{"compound": "Ni6FeGe", "space_group": "No. 123", "system": "+1.6% strain along the [001] axis, no transverse cell relaxation", "method": "PBEsol", "net spin moment [μ_B/atom]": 0.7}
{"compound": "V5Te4", "space_group": "No. 87", "system": "applied [001]–[110] shear of +1.5%", "method": "r2SCAN", "remark": "doubtful: the cells may be in different spin or electronic states, so their differences needn't come from the stated change", "net spin moment [μ_B/atom]": 0.2}